Simulation summary

Within rev-vdW-DF2, adsorbed cyclo[C(C(C)(CH))CHCHC(CH2)CHCH] on the Ru(0001) surface is found to have a net Bader charge on the adsorbate of -1.26 e, a work function change on adsorption (one adsorbate per 1.59 nm²) of -0.68 eV and a highest harmonic wavenumber of the adsorbate of 3086 cm-1.
CH3O adspecies on the Al termination of RuAl(100) was studied in rev-vdW-DF2, where its net Bader charge on the adsorbate equals -0.95 e, its work function change on adsorption (one adsorbate per 1.07 nm²) equals -0.12 eV and its highest harmonic wavenumber of the adsorbate equals 2993 cm-1.